Within PBE0-D3(BJ), the gas-phase reaction InMe2(OSiH3) → InMe2 + OSiH3 is found to have a In-O distance to the leaving ligand in the reactant of 2.017 Å, a total Wiberg-Mayer bond order to the leaving ligand of 0.69, a relaxed force constant of the bond that breaks of 246 N/m, a Bader charge on the leaving ligand in the reactant of -0.73 e and an electronic dissociation energy to unrelaxed fragments of 437 kJ/mol.
the gas-phase reaction InH2(OH) → InH2 + OH was studied in PBE0-D3(BJ), where its In-O distance to the leaving ligand in the reactant equals 1.994 Å, its total Wiberg-Mayer bond order to the leaving ligand equals 0.83, its relaxed force constant of the bond that breaks equals 290 N/m, its Bader charge on the leaving ligand in the reactant equals -0.65 e and its electronic dissociation energy to unrelaxed fragments equals 393 kJ/mol.
the gas-phase reaction InF3(OMe2) → InF3 + Me2O was studied in PBE0-D3(BJ), where its In-O distance to the leaving ligand in the reactant equals 2.218 Å, its total Wiberg-Mayer bond order to the leaving ligand equals 0.31, its relaxed force constant of the bond that breaks equals 100 N/m, its Bader charge on the leaving ligand in the reactant equals 0.10 e and its electronic dissociation energy to unrelaxed fragments equals 127 kJ/mol.
the gas-phase reaction InCl2(acac) → InCl2 + acac (acac: acetylacetonato) was studied in PBE0-D3(BJ), where its In-O distance to the leaving ligand in the reactant equals 2.092 Å, its total Wiberg-Mayer bond order to the leaving ligand equals 0.90, its Bader charge on the leaving ligand in the reactant equals -0.62 e and its electronic dissociation energy to unrelaxed fragments equals 425 kJ/mol.
the gas-phase reaction InMe2(OAc) → InMe2 + OAc was studied in PBE0-D3(BJ), where its In-O distance to the leaving ligand in the reactant equals 2.242 Å, its total Wiberg-Mayer bond order to the leaving ligand equals 0.69, its Bader charge on the leaving ligand in the reactant equals -0.73 e and its electronic dissociation energy to unrelaxed fragments equals 467 kJ/mol.
the gas-phase reaction InH2(OMe) → InH2 + OMe was studied in PBE0-D3(BJ), where its In-O distance to the leaving ligand in the reactant equals 1.988 Å, its total Wiberg-Mayer bond order to the leaving ligand equals 0.80, its relaxed force constant of the bond that breaks equals 291 N/m, its Bader charge on the leaving ligand in the reactant equals -0.66 e and its electronic dissociation energy to unrelaxed fragments equals 336 kJ/mol.